Simulation summary

1. 4H-SiC [P63mc], N on C's site next to O on C's site, 4H polytype, charge -1, on the C site with 4 Si at 1.89 Å and the C site with 4 Si at 1.88 to 1.90 Å, atom: Si with 1 O at 1.64 Å, 2 C at 1.87 to 1.89 Å and 2 Si at 2.34 to 2.64 Å, 1.6 Å from the defect: r2SCAN meta-GGA ground-state q_Bader(Si) 1.97 e, Δq_Bader(Si) relative to the pristine bulk -0.77 e